First-principles data

We ran DFT-r2SCAN on Si interstitial near the SiO2/Si3N4 interface (2.3 Å into the amorphous Si3N4 from interface 1, bonded to 2 N at charge +2, bonded to 1 N + 3 Si at charge -2) (remark: one site in one model; the glass itself may hold the carrier; its rebonding leaves an atom further out short of a bond; not converged with the cell's size; the same calculation in HSE06 missed its lab check) and found that its (+2/+1) charge transition level above the a-Si3N4 VBM is 0.18 eV.